First-principles data

r²SCAN run on RuCo3GeSi3 (R3, No. 146), biaxially strained by -1% in the (0001) plane finished: net moment = 0.15 μB/atom
LAK run on Zr3CN2 (P-3m1, No. 164) (remark: doubtful: it includes the strain energy of another functional's geometry) finished: energy of formation = -1.45 eV/atom
WC run on GaAl3SbAs3 (P3m1, No. 156) (remark: doubtful: the gap is so narrow that the bands may be crossed or inverted) finished: computed band gap = 0.03 eV
HSE06 run on Co2Ga2Se5 (P-3m1, No. 164), under 1.5 GPa finished: computed band gap = 0.00 eV